First-principles data

gas-phase dissociative ionization e⁻ + HfCl3(StBu) → HfCl3⁺ + StBu + 2 e⁻ by B2GP-PLYP-D3(BJ)//ωB97X-D3(BJ) (remark: not checked against measurements) => thermochemical threshold energy at 0 K 11.84 eV